[r²SCAN+rVV10] bare copper(111), reaction Ti(NMe2)4 → C8H23N4Ti* + H* (by C-H scission; Ti(NMe2)4 = tetrakis(dimethylamido)titanium), 0.88 nm² surface unit cell (remark: crowded by its periodic images): d_TS(C–H) of the bond cleaved in the reaction = 1.76 Å, lower bound on ν_imag of the transition state = 746 cm-1, zero-point energy correction to the transition-state energy relative to the separated reactants = -0.14 eV
[r²SCAN+rVV10] bare C54-TiSi2(001), reaction RuCpEt(CO)2 → C9H9O2Ru* + H* (by C-H scission; RuCpEt(CO)2 = dicarbonyl(cyclopentadienyl)(ethyl)ruthenium), 1.57 nm² cell (remark: the slab has a lower form): d_TS(C–H) of the bond cleaved in the reaction = 1.81 Å, lower bound on ν_imag of the transition state = 36 cm-1